* Co<sub>4</sub>Al<sub>3</sub>Ge (Im-3m): r²SCAN net magnetic moment μ 0.00 μB per atom
* La<sub>2</sub>CeThN<sub>4</sub> (P2/m): r²SCAN net magnetic moment μ 0.00 μB per atom
* ilmenite-type TlSbO<sub>3</sub>: r2SCAN+rVV10 net magnetic moment μ 0.00 μB per atom
* Cu<sub>4</sub>NiIn<sub>3</sub>Te<sub>8</sub> (P-4): r²SCAN net magnetic moment μ 0.00 μB per atom
* Cs<sub>4</sub>NiPtAs<sub>4</sub> (C2/m): HSE net magnetic moment μ 0.00 μB per atom
* MnScHf<sub>3</sub>N<sub>5</sub> (Cm): r²SCAN net magnetic moment μ 0.00 μB per atom
* Ca<sub>7</sub>La<sub>4</sub>Ge<sub>6</sub> (C2/m): r²SCAN (remark: the magnetic order is undecided) net magnetic moment μ 0.00 μB per atom
* KCu<sub>6</sub>AlAs<sub>2</sub> (R-3m): r²SCAN net magnetic moment μ 0.00 μB per atom
* CrV<sub>3</sub>O<sub>9</sub> (P6<sub>3</sub>/mmc): r²SCAN net magnetic moment μ 0.00 μB per atom
* La<sub>6</sub>Sc<sub>4</sub>Al<sub>5</sub>BO<sub>24</sub> (I-4c2): HSE net magnetic moment μ 0.00 μB per atom
* TaSi<sub>2</sub> (I4/mmm): r²SCAN net magnetic moment μ 0.00 μB per atom
* FeGa(AsO<sub>4</sub>)<sub>2</sub> (I-4): r2SCAN+U net magnetic moment μ 0.00 μB per atom
* Li<sub>6</sub>Nb<sub>2</sub>O<sub>7</sub> (P-1): r²SCAN net magnetic moment μ 0.00 μB per atom
* infinite-layer SrCuO<sub>2</sub> (P4/mmm): r2SCAN+U net magnetic moment μ 0.00 μB per atom
* Pd<sub>3</sub>SbS<sub>5</sub> (P2<sub>1</sub>2<sub>1</sub>2<sub>1</sub>): r²SCAN net magnetic moment μ 0.00 μB per atom
* Y<sub>16</sub>Bi<sub>15</sub>Te<sub>17</sub> (P-42m): r2SCAN+rVV10 net magnetic moment μ 0.00 μB per atom
* OsW<sub>23</sub>N<sub>48</sub> (C222): r2SCANh (remark: the magnetic order is undecided) net magnetic moment μ 0.02 μB per atom
* Bi<sub>2</sub>O<sub>3</sub> (I-43d): r²SCAN net magnetic moment μ 0.00 μB per atom
* Ag<sub>23</sub>CuS<sub>8</sub>Br<sub>8</sub> (Cm): r2SCANh net magnetic moment μ 0.00 μB per atom
* BaLa7As6S2 (Pmmm): r2SCAN+rVV10 net magnetic moment μ 0.00 μB per atom
* Sr16Co7PdMo8O48 (P1): r2SCAN+U (remark: the magnetic order is undecided) net magnetic moment μ 0.01 μB per atom
* Li<sub>4</sub>Co<sub>2</sub>Si<sub>3</sub> (P-62m): r2SCAN+rVV10 net magnetic moment μ 0.00 μB per atom
* Zr<sub>3</sub>O<sub>3</sub>N<sub>2</sub> (P-1): GGA-PBEsol net magnetic moment μ 0.00 μB per atom
* Cs<sub>3</sub>Pt<sub>2</sub>Se<sub>4</sub> (C2/c): GGA-PBEsol net magnetic moment μ 0.00 μB per atom
* Y(BF<sub>4</sub>)<sub>3</sub> (P6<sub>3</sub>/m): r²SCAN net magnetic moment μ 0.00 μB per atom
* Pd<sub>3</sub>As<sub>4</sub>P<sub>2</sub> (Pca2<sub>1</sub>): r²SCAN net magnetic moment μ 0.00 μB per atom
* Rb<sub>3</sub>Sr<sub>5</sub>Ru<sub>4</sub>MoRe<sub>3</sub>O<sub>32</sub> (P-4): r²SCAN net magnetic moment μ 0.00 μB per atom
* layered perovskite Sr<sub>2</sub>RuO<sub>4</sub> (I4/mmm): r²SCAN (remark: the magnetic order is undecided) net magnetic moment μ 0.29 μB per atom
* AuZn<sub>7</sub>Al<sub>7</sub>SnP<sub>8</sub>S<sub>8</sub> (R3m): r2SCANh net magnetic moment μ 0.00 μB per atom
* Hf<sub>12</sub>TlGe<sub>4</sub>C<sub>6</sub>Bi (P-6): r²SCAN net magnetic moment μ 0.00 μB per atom
* CoPd<sub>2</sub>Pt<sub>2</sub> (P2/m): r²SCAN net magnetic moment μ 0.71 μB per atom
* Rh<sub>5</sub>CuIn<sub>4</sub>Ga<sub>2</sub> (Pmmn): r2SCAN+rVV10 net magnetic moment μ 0.00 μB per atom